DFT results

Compound  Space group  Method  Result
potassium copper magnesium chloride (K3CuMg2Cl9)  #12  r2SCAN  hole effective mass along the b axis 0.94 m₀
iron chromium oxide (FeCrO3)  #148  r²SCAN+U  hole effective mass in the ab plane 4.0 m₀; hole mass parallel to the c-axis 3.7 m₀
rubidium praseodymium actinium sulfide (Rb3PrAc2S6)  #12  r²SCAN+rVV10  hole effective mass along the b axis 2.0 m₀; hole effective mass at 26 degrees from the direction perpendicular to the ab plane 2.2 m₀; mh* at 5° from [10−1] 4.0 m₀
RbNaUCl6  P-31c  r²SCAN+U  hole effective mass in the ab plane 41 m₀
Na6ZnSi2  C2/m  r2SCAN  hole effective mass along the b axis 0.25 m₀; mh* at 3° from [101] 0.91 m₀; mh* at 2° from [10−1] 7.4 m₀
GeIrTe  #14  r2SCAN  m* of holes at 8° from the c-axis 0.19 m₀; hole effective mass along the b axis 0.50 m₀; hole effective mass at 8° from the normal to the bc plane 1.8 m₀
thallium indium gallium iodide (TlInGa2I4)  #10  r²SCAN+rVV10  hole effective mass along the b axis 0.24 m₀; mh* at 13° from [10−1] 0.26 m₀; mh* at 12° from [101] 0.31 m₀
scandium americium tantalum oxide (ScAm2TaO7)  #74  r2SCAN  hole effective mass along the b axis 1.1 m₀; hole mass parallel to the c-axis 2.8 m₀; hole eff. mass (a direction) 4.1 m₀
rubidium thallium copper bromide (RbTlCuBr4)  #2  r²SCAN+rVV10  hole effective mass at 7 degrees from the direction perpendicular to the ab plane 2.1 m₀; effective hole mass along a direction 6 degrees from the crystallographic b axis 3.8 m₀; hole effective mass at 7° from the normal to the bc plane 9.2 m₀
palladium phosphide sulfide  #60  r²SCAN+rVV10  hole eff. mass (a direction) 0.98 m₀; hole effective mass along the b axis 4.5 m₀; hole mass parallel to the c-axis 4.5 m₀
thallium protactinium bromide (TlPaBr6)  #12  r²SCAN+rVV10  hole effective mass along the b axis 1.2 m₀; hole effective mass at 4° from the normal to the bc plane 3.0 m₀; m* of holes at 4° from the c-axis 11 m₀
potassium pyruvate  #14  r²SCAN+rVV10  hole effective mass along the b axis 9.9 m₀; hole effective mass at 29° from the normal to the bc plane 14 m₀; mh* at 19° from [10−1] 36 m₀
NaAuH3  P-1  r²SCAN+rVV10  hole effective mass mh* at 30° from [100] 0.28 m₀; mh* at 11° from [11−1] 0.90 m₀; mh* at 14° from [011] 9.6 m₀
tantalum tungsten oxide (Ta2WO6)  #136  r²SCAN+U  hole effective mass in the ab plane 1.1 m₀; hole mass parallel to the c-axis 4.8 m₀
silver scandium chloride (AgScCl4)  #12  r²SCAN+rVV10  hole effective mass along the b axis 1.2 m₀; m* of holes at 17° from the c-axis 1.8 m₀; hole effective mass at 17° from the normal to the bc plane 4.9 m₀
H2Te2O3F4  #43  r²SCAN+rVV10  hole mass parallel to the c-axis 2.8 m₀; hole eff. mass (a direction) 7.5 m₀; hole effective mass along the b axis 50 m₀
LaCuOS  P4/nmm  r2SCAN  hole effective mass in the ab plane 0.84 m₀; hole mass parallel to the c-axis 4.7 m₀
rubidium magnesium gold selenide (RbMgAuSe2)  #67  r²SCAN+rVV10  hole eff. mass (a direction) 0.29 m₀; hole mass parallel to the c-axis 1.8 m₀; hole effective mass along the b axis 4.8 m₀
francium sodium cadmium sulfide (FrNaCdS2)  #119  r²SCAN+rVV10  hole effective mass in the ab plane 2.9 m₀; hole mass parallel to the c-axis 0.72 m₀
KAl2O2(PO4)  #15  r2SCAN  hole effective mass at 20 degrees from the direction perpendicular to the ab plane 4.9 m₀; hole effective mass mh* at 20° from [100] 6.5 m₀; hole effective mass along the b axis 19 m₀
cesium rubidium beryllium antimonide (Cs2Rb2BeSb2)  #166  r²SCAN+rVV10  hole effective mass in the ab plane 2.3 m₀; hole mass parallel to the c-axis 13 m₀
copper aluminum telluride (CuAl5Te8)  #111  r²SCAN+rVV10  hole effective mass in the ab plane 0.60 m₀; hole mass parallel to the c-axis 21 m₀
AgCu2MgO2(SeO4)2  P1  r2SCAN  mh* at 2° from [110] 1.8 m₀; mh* at 18° from [1−10] 12 m₀; hole effective mass at 18 degrees from the direction perpendicular to the ab plane 35 m₀
potassium iron neptunium oxide (K2Fe2NpO6)  #8  r²SCAN+U  hole effective mass along the b axis 22 m₀